According to DFT (r2SCAN), La3YMn4Si4 (space group P4mm) has a largest atomic moment of 3.63 μB, a magnetisation of 0.00 T, a size of the spin polarisation at Fermi level of 0.00 % and a lead of parallel spins over the best other order of -173 meV per magnetic atom.
At the hybrid DFT (HSE06) level, SbAs3Te6 (space group P21/m) shows a calculated least direct gap of 0.77 eV.
According to HISS, Ba2SrO3 (space group Immm) has a calculated band gap by HISS of 4.16 eV and a calculated excess of the least direct gap over the band gap by HISS of 0.00 eV.
At the r2SCAN+rVV10 level, a C14H12N4S2F2(1-11) slab (space group P-1) shows a surface energy of 0.16 J/m2.
According to AFQMC on the volume (with the RPA's size correction), magnesium fluorozirconate (MgZrF6) (space group Fm-3m) has a bulk modulus by AFQMC of 77.5 GPa, a volume by AFQMC of 15.72 Å³ per atom and a correction by AFQMC to the volume of -1.0 %.
At the GW (G0W0 from HSE06) level, Rb4HgS3 (space group Cc) shows a calculated band gap of 3.79 eV.
At the hybrid DFT (HSE06) level, KSb2Se4 (space group P-1) shows a calculated least direct gap of 2.15 eV and a calculated band gap with spin-orbit coupling of 1.76 eV.
According to vdW-DF3-opt2, BiInS (space group C2/m) has a net magnetic moment of 0.00 μB/atom.